According to rev-vdW-DF2, Ta(CO)(ads) on nitrogen-terminated ε-TaN(10-11) has a shortest bond from adsorbate Ta to surface N of 1.97 Å, a shortest bond from adsorbate Ta to surface Ta of 2.86 Å, a shortest bond from adsorbate C to surface Ta of 2.24 Å, a shortest bond from adsorbate O to surface Ta of 2.16 Å, a Ta-C bond length within the adsorbate of 1.97 Å and a C-O bond length within the adsorbate of 1.34 Å.